a-InGaZnO4 at a low density of 5.53 g/cm³, O atom (neighbours Ga at 1.90 Å (which has 4 O), Ga at 1.95 Å (4 O), Ga at 1.98 Å (4 O); 2.73 Å from the defect) at an O vacancy holding one H (charge -1; as H on metal; the missing O was bonded to 1 Ga and 3 Zn; nearest metals Zn at 2.0 Å, Ga at 2.2 Å, Zn at 2.5 Å, Zn at 2.5 Å and Zn at 2.7 Å) | r²SCAN ΔSCF (remark: not checked against measurements; a learned potential made the glass; it may ionize in a larger cell; metals trap two of the electrons, and in HSE06 such forms are almost never as stable as charge +1; without the cell's charged background, about 0.2 eV higher per unit of positive charge) | core-electron binding energy shift ΔCEBE of O 1s from the O mean in the defect-free film: 0.61 eV
HfSiO4 on Si(001), mean line of the regular O atoms inside the amorphous HfSiO4 in a stack | r²SCAN ΔSCF on HSE06 geometries (remark: one small model of the interface) | O 1s core-level binding energy referenced to the Si VBM, calibrated against one measured line: 531.48 eV